Task: estimate the PBEsol result for the (100) Mn2Pt5Zn surface [Pbam] (8.1 Å slab).
Answer: net moment 1.1 μB per atom

Task: estimate the PBEsol result for the (11-20) surface of MnFe3Co3 [R3m] (6.1 Å film) (remark: doubtful).
Answer: net moment 1.7 μB per atom

Task: estimate the r2SCAN result for a (100) film of TiAu (about 14 Å thick, with Pt for the outermost Au) (remark: doubtful).
Answer: net moment 0.5 μB per atom

Task: estimate the r2SCAN result for CoCuMgO3 [Pmn2_1] (remark: doubtful).
Answer: net moment 0.7 μB per atom

Task: estimate the PBEsol result for the (100) CoIrTi6 surface [I4/mmm] (8.5 Å slab).
Answer: net moment 0.0 μB per atom

Q: What does HISS give for AuRbTe3U [Cmcm]?
A: The net moment is 0.3 μB per atom.

Q: What does LDA give for Ag2Al2Co [R3m]?
A: The net moment is 0.3 μB per atom.

Task: estimate the HSE06 result for the (100) Co2MoNi surface [I-4m2] (5.3 Å slab).
Answer: net moment 1.1 μB per atom

Q: What does r2SCAN give for FeCo3Pd2 [P3m1]?
A: The net moment is 1.6 μB per atom.

Q: What does PBEsol give for a (11-20) slab of CoFeMn2 (slab thickness of about 7 Å) (remark: doubtful)?
A: The net moment is 1.0 μB per atom.

Task: estimate the HSE06 result for a (010) slab of TlMnCl3 (thallium manganese chloride) [Pnma] (7.5 Å slab).
Answer: net moment 1.0 μB per atom

Q: What does PBEsol give for CFe2Si2Tb2 [C2/m]?
A: The net moment is 1.7 μB per atom.